Computed values

When Mg₂Pd₃Zn₂ in Cmmm is calculated with r²SCAN, the N_4d(E_F) of Pd in states/(eV·Pd atom) is 0.13 and the N_3d(E_F) of Zn in states/(eV·Zn atom) is 0.006.

We ran r²SCAN on Ce₂PS in I4₁/amd and found that its N_5d(E_F) of Ce in states/(eV·Ce atom) is 0.51, its N_4f(E_F) of Ce in states/(eV·Ce atom) is 0.45, its N_3p(E_F) of P in states/(eV·P atom) is 0.057 and its N_3p(E_F) of S in states/(eV·S atom) is 0.030.